First-principles data

1. MoV5N6 (P-6m2, hexagonal), constrained to the Nb5MoN6 lattice: r2SCAN DOS within ~0.4 eV of EF 0.310 states/eV per atom
2. Ta3Nb3C4N2 (Pm), +4.5% uniaxial strain along [001], other dimensions held: PBE DOS within ~0.4 eV of EF 0.486 states/eV per atom, E_strain 26.88 meV atom⁻¹, σ_uniaxial (tensile > 0) 15.53 GPa
3. Fe (I4/mmm, tetragonal), -1% (001) biaxial strain: vdW-DF-C09 DOS within ~0.4 eV of EF 1.234 states/eV per atom, maximum spin magnetic moment on a single atom 1.453 Bohr magnetons; vs observed: unstrained Fe (γ (fcc)): ordered moment 0.7 μB (for Fe, precipitates in fcc copper, 1.5-4.6 K, neutron diffraction)
4. TaSi3C4 (P3m1), -1.5% uniaxial strain along [11-20]: r2SCAN DOS within ~0.4 eV of EF 0.135 states/eV per atom, E_strain 3.294 meV atom⁻¹, σ_uniaxial (tensile > 0) -6.334 GPa
5. WNb3O8 (P2/m, monoclinic), +1% (001) biaxial strain: r2SCAN DOS within ~0.4 eV of EF 0.428 states/eV per atom, E_strain 2.090 meV atom⁻¹, mean in-plane stress σ∥ (positive = tensile) 2.894 GPa
6. WZrB4 (P-6m2, hexagonal), constrained to the NbWB4 lattice: optB86b-vdW DOS within ~0.4 eV of EF 0.185 states/eV per atom
7. NbVC2 (Fd-3m, cubic): r2SCAN DOS within ~0.4 eV of EF 0.446 states/eV per atom
8. ordered NiGe0.5Si0.5 (Pmm2, orthorhombic), [100] axis strained uniaxially by +3%: PBE DOS within ~0.4 eV of EF 0.296 states/eV per atom
9. VSiC2 (P3m1, trigonal): optB86b-vdW DOS within ~0.4 eV of EF 0.356 states/eV per atom
10. Ti2Te3 (P-31c), -1.6% uniaxial strain along [0001]: LDA DOS within ~0.4 eV of EF 0.802 states/eV per atom
11. Nb3AsP2 (Cm, monoclinic), +3% (001) biaxial strain: PBE DOS within ~0.4 eV of EF 0.297 states/eV per atom
12. AlB5N4As2 (P3m1, trigonal): rVV10 DOS within ~0.4 eV of EF 0.296 states/eV per atom
13. ZnMnPb2O4 (P4/mmm, tetragonal): PBE (remark: not the ground state; doubtful) DOS within ~0.4 eV of EF 0.373 states/eV per atom
14. ordered Hf0.5Zr0.5As2 (Pmn2_1, orthorhombic): LDA DOS within ~0.4 eV of EF 0.170 states/eV per atom
15. AlGa5N3Sb3 (Pm, monoclinic), +2% (010) biaxial strain: SCAN (remark: doubtful) DOS within ~0.4 eV of EF 0.138 states/eV per atom
16. Sn3Cu2Ni6Pd (P-3m1, trigonal): r2SCAN DOS within ~0.4 eV of EF 0.542 states/eV per atom
17. Ti2SiGe3 (C2221): PBEsol DOS within ~0.4 eV of EF 0.354 states/eV per atom, ΔE vs. C2 order -5.131 meV atom⁻¹
18. cubic perovskite FeBaO3, ferromagnetic configuration: LDA DOS within ~0.4 eV of EF 0.255 states/eV per atom, spin polarisation in the vicinity of the Fermi level -19.79 %, maximum spin magnetic moment on a single atom 2.598 Bohr magnetons
19. TeCr3O8 (Pm, monoclinic): r2SCAN+rVV10 DOS within ~0.4 eV of EF 0.276 states/eV per atom, spin polarisation in the vicinity of the Fermi level 79.65 %, maximum spin magnetic moment on a single atom 2.047 Bohr magnetons
20. In5GaN6 (Amm2, orthorhombic): PBEsol DOS within ~0.4 eV of EF 0.169 states/eV per atom
21. SnTiSe4 (Pmc2_1, orthorhombic): PBEsol DOS within ~0.4 eV of EF 0.391 states/eV per atom
22. Co5N8 (F-43m, cubic): optB88-vdW DOS within ~0.4 eV of EF 0.635 states/eV per atom, spin polarisation in the vicinity of the Fermi level 1.15 %, maximum spin magnetic moment on a single atom 0.161 Bohr magnetons
23. NbRuN2 (P-6): PBE DOS within ~0.4 eV of EF 0.636 states/eV per atom
24. In8CuAg3 (C222, orthorhombic), -4.5% equibiaxial strain in (001), other strain components zero: PBE (remark: doubtful) DOS within ~0.4 eV of EF 0.318 states/eV per atom, E_strain 47.55 meV atom⁻¹
25. HfSn3Se8 (Cmmm): PBEsol DOS within ~0.4 eV of EF 0.362 states/eV per atom
26. MgSb2 (Amm2): PBE DOS within ~0.4 eV of EF 0.456 states/eV per atom
27. PbRuSe4 (Cmmm): PBEsol DOS within ~0.4 eV of EF 1.216 states/eV per atom, maximum spin magnetic moment on a single atom 0.002 Bohr magnetons
28. WNb6C2O5 (P3m1, trigonal), constrained to the Nb6WC2N5 lattice: PBEsol DOS within ~0.4 eV of EF 0.412 states/eV per atom
29. Fe2CoPtB2 (Pma2): PBEsol DOS within ~0.4 eV of EF 0.795 states/eV per atom, spin polarisation in the vicinity of the Fermi level -34.79 %, maximum spin magnetic moment on a single atom 2.231 Bohr magnetons
30. In2Al4NSb5 (P3m1): LDA DOS within ~0.4 eV of EF 0.138 states/eV per atom
31. PdSe2 (Pa-3, cubic), [001] axis strained uniaxially by +1.2%: rev-vdW-DF2 DOS within ~0.4 eV of EF 0.566 states/eV per atom, E_strain 0.284 meV atom⁻¹, σ_uniaxial (tensile > 0) 0.426 GPa
32. Mo3TiS8 (P-6m2, hexagonal), -1% (0001) biaxial strain: PBE+D3(BJ) (remark: doubtful: the average over energy may be far from the value at the Fermi level itself, and can even change the other way) DOS within ~0.4 eV of EF 0.135 states/eV per atom